compound & symmetry & system & theory & formation energy [eV/atom] \\
\hline
AcAgBi$_{2}$ & I4/mmm & - & r2SCAN meta-GGA & -0.66 \\
BaInGa3 & I-4m2 & - & r2SCAN meta-GGA & -0.49 \\
As$_{3}$Li$_{7}$Na$_{2}$ & P4/mmm & - & r2SCAN meta-GGA & -0.73 \\
Dy$_{3}$Al$_{3}$O$_{8}$(CO$_{3}$) & P6$_{3}$/mcm & no spin & r2SCAN meta-GGA & -3.11 \\
ScRh3B2 & Cm & - & r2SCAN meta-GGA & -0.72 \\
Na$_{2}$RbS$_{4}$Ta & I$\bar{4}$2m & - & r2SCAN meta-GGA & -1.40 \\
AsO$_{2}$S$_{4}$Sb$_{3}$ & P1 & - & r2SCAN+D4 & -0.62 \\
LiNiSiZn & F$\bar{4}$3m & - & r2SCAN meta-GGA & -0.32 \\